Calculated properties

Ta4W (R-3m, #166), under uniaxial strain of -4.5% in the [11-20] direction
functional: EAM (force field)
lowest optical phonon at the zone centre (negative if imaginary): 109.3 cm⁻¹

Gd2La2O3N (Pm, #6)
functional: PBEsol
bulk modulus: 145 GPa

normal spinel magnesium orthotitanate
functional: HSE06
calculated smallest direct gap: 6.381 eV

In5GaSe3S3 (P3m1, #156), (0001) biaxial strain, ε = +1.5%
functional: r2SCAN+rVV10
calculated band gap: 0.7 eV